{"compound": "Sb2SeTe2", "space_group": "Pm", "system": "(010) surface, 14.7 Å film", "method": "PET-OMat-S (machine-learned potential)", "surface energy γ [J/m^2]": 0.32}
{"compound": "fcc iridium (110) surface", "space_group": "Fm-3m", "system": "d_slab = 5.5 Å", "method": "GGA-PBE", "surface energy γ [J/m^2]": 2.98}
{"compound": "HfZr", "space_group": "R-3m", "system": "(10-10) surface, 5.5 Å film", "method": "GGA-PBE", "surface energy γ [J/m^2]": 1.57}
{"compound": "ilmenite-type NaNbO3", "space_group": "R-3", "system": "(10-11) surface, 13.4 Å film", "method": "r²SCAN", "remark": "doubtful: it includes the strain energy of another functional's geometry", "surface energy γ [J/m^2]": 0.73}
{"compound": "orthorhombic nickel monosilicide (100) surface", "space_group": "Pmmn", "system": "d_slab = 17.7 Å", "method": "r2SCAN+rVV10", "surface energy γ [J/m^2]": 1.88}
{"compound": "rock-salt TiN", "space_group": "Fm-3m", "system": "(001) surface, 8.5 Å film", "method": "LDA (VWN)", "remark": "doubtful: it includes the strain energy of another functional's geometry", "surface energy γ [J/m^2]": 1.81}
{"compound": "orthorhombic Ni₂GeSi (010) surface", "space_group": "Pmn2₁", "system": "d_slab = 10.7 Å", "method": "optB88-vdW", "surface energy γ [J/m^2]": 1.84}
{"compound": "tetragonal HfSiS (100) surface", "space_group": "P4/nmm", "system": "d_slab = 5.3 Å", "method": "PET-OMat-S (machine-learned potential)", "surface energy γ [J/m^2]": 1.68}
{"compound": "rhombohedral Al₂AsSb (11-20) surface", "space_group": "R3m", "system": "d_slab = 8.5 Å", "method": "PBE+D3", "remark": "doubtful: it includes the strain energy of another functional's geometry", "surface energy γ [J/m^2]": 0.74}
{"compound": "Li6TeO6", "space_group": "R-3", "system": "(10-11) surface, 5.0 Å film", "method": "GGA-PBE", "surface energy γ [J/m^2]": 0.48}
{"compound": "trigonal Ge₅SiC₂ (11-20) surface", "space_group": "P3m1", "system": "d_slab = 5.4 Å", "method": "GGA-PBE", "remark": "doubtful: it includes the strain energy of another functional's geometry", "surface energy γ [J/m^2]": 0.61}
{"compound": "rhombohedral NiPt (10-10) surface", "space_group": "R-3m", "system": "d_slab = 3.8 Å", "method": "PET-OMat-S (machine-learned potential)", "surface energy γ [J/m^2]": 1.94}
{"compound": "HgZnSe2", "space_group": "P3m1", "system": "(11-20) surface, 8.3 Å film", "method": "SevenNet-l3i5 (machine-learned potential)", "surface energy γ [J/m^2]": 0.14}
{"compound": "orthorhombic VRuO₄ (010) surface", "space_group": "Cmmm", "system": "d_slab = 6.7 Å", "method": "PET-MAD-S 1.6 (machine-learned potential)", "surface energy γ [J/m^2]": 0.62}
{"compound": "hexagonal MgPb₂ (11-20) surface", "space_group": "P-6m2", "system": "d_slab = 6.9 Å", "method": "PET-OMAD-S (machine-learned potential)", "surface energy γ [J/m^2]": 0.42}
{"compound": "monoclinic NaSb (001) surface", "space_group": "P2₁/c", "system": "d_slab = 11.0 Å", "method": "r²SCAN", "surface energy γ [J/m^2]": 0.23}
{"compound": "CdHgSeTe", "space_group": "P3m1", "system": "(11-20) surface, 6.7 Å film", "method": "SevenNet-0 (machine-learned potential)", "surface energy γ [J/m^2]": 0.10}
{"compound": "tetragonal BaSrO₂ (110) surface", "space_group": "P4/mmm", "system": "d_slab = 13.6 Å", "method": "PBE+rVV10L", "remark": "doubtful: it includes the strain energy of another functional's geometry", "surface energy γ [J/m^2]": 0.47}
{"compound": "rhombohedral GeSiCSn (11-20) surface", "space_group": "R3m", "system": "d_slab = 7.4 Å", "method": "optB86b-vdW", "remark": "doubtful: it includes the strain energy of another functional's geometry", "surface energy γ [J/m^2]": 1.26}
{"compound": "trigonal Al₂GaNP₂ (11-20) surface", "space_group": "P3m1", "system": "d_slab = 7.3 Å", "method": "GGA-PBE", "remark": "doubtful: it includes the strain energy of another functional's geometry", "surface energy γ [J/m^2]": 0.60}
{"compound": "face-centered cubic palladium (001) surface", "system": "d_slab = 13.6 Å", "observed": "Pd (fcc, Fm-3m): mean surface energy 2.1 J/m²", "method": "GGA-PBEsol", "surface energy γ [J/m^2]": 1.89}
{"compound": "tetragonal CoNi₄Al₅ (110) surface", "space_group": "P4/m", "system": "d_slab = 4.6 Å", "method": "EAM (force field)", "surface energy γ [J/m^2]": 2.53}
{"compound": "rhombohedral InAlO₃ (11-20) surface", "space_group": "R3c", "system": "d_slab = 7.7 Å", "method": "GGA-PBEsol", "surface energy γ [J/m^2]": 1.42}
{"compound": "rhombohedral germanium telluride (11-20) surface", "system": "d_slab = 12.7 Å", "method": "r²SCAN", "remark": "doubtful: it includes the strain energy of another functional's geometry", "surface energy γ [J/m^2]": 0.28}